Computed values

1. C8H12S2 [Cmce]: r2SCAN+rVV10 shifted to the HSE06 gap n (E ∥ a, λ = 589 nm) 2.06, refractive index n along [010] at λ = 589 nm 1.78, refractive index along the c axis at 589 nm 1.76
2. Rb₄P₃ [Cmcm, no. 63]: r2SCAN+rVV10 shifted to the HSE06 gap n (E ∥ a, λ = 589 nm) 1.83, refractive index n along [010] at λ = 589 nm 2.42, refractive index along the c axis at 589 nm 3.47
3. DySr₂NaF₈ [I-4m2, no. 119]: r2SCAN shifted to the HSE06 gap refractive index for 589 nm light polarised normal to the c axis 1.47, refractive index along the c axis at 589 nm 1.46
4. Er(OH)2Cl [P21/m]: r2SCAN+rVV10 shifted to the HSE06 gap refractive index at 589 nm nearly parallel to a* 1.78, refractive index n along [010] at λ = 589 nm 1.84, refractive index at 589 nm at 6° to the c axis 1.85
5. HfCu₂KBr₈ [P-1, no. 2]: r2SCAN+rVV10 shifted to the HSE06 gap 589 nm refractive index along an indicatrix axis inclined at 27° to b 1.50, refractive index n at 53° from [100] (λ = 589 nm) 1.94, refractive index n at 38° from [100] (λ = 589 nm) 2.09
6. SnPbCl₆ [R-3, no. 148]: r2SCAN+rVV10 shifted to the HSE06 gap refractive index for 589 nm light polarised normal to the c axis 2.06, refractive index along the c axis at 589 nm 2.03
7. Cs3Mo2Cl9 [P63/mmc]: r2SCAN+U+rVV10 shifted to the HSE06 gap refractive index for 589 nm light polarised normal to the c axis 1.89, refractive index along the c axis at 589 nm 1.92
8. SmOF [Pnma, no. 62]: r2SCAN shifted to the HSE06 gap n (E ∥ a, λ = 589 nm) 1.87, refractive index n along [010] at λ = 589 nm 1.87, refractive index along the c axis at 589 nm 1.88; vs experiment: SmOF (phase not stated): refractive index = 1.82 (at 589 nm)
9. NH4SnBr3 [R3]: r2SCAN+rVV10 shifted to the HSE06 gap refractive index for 589 nm light polarised normal to the c axis 2.26, refractive index along the c axis at 589 nm 2.38
10. RuCoSr₃O₆ [C2/c, no. 15]: r2SCAN+U shifted to the HSE06 gap refractive index at 589 nm at 48° to the c axis 2.13, 589 nm refractive index along an indicatrix axis inclined at 42° to b 2.21, refractive index n at 35° from [100] (λ = 589 nm) 2.38
11. CuAuF6 [R-3]: r2SCAN shifted to the HSE06 gap refractive index for 589 nm light polarised normal to the c axis 1.67, refractive index along the c axis at 589 nm 1.92
12. V₃TiO₈ [Cc, no. 9]: r2SCAN+U shifted to the HSE06 gap refractive index n along [010] at λ = 589 nm 2.53, index of refraction at 589 nm almost perpendicular to the ab-plane 2.59, refractive index n at 7° from [100] (λ = 589 nm) 2.70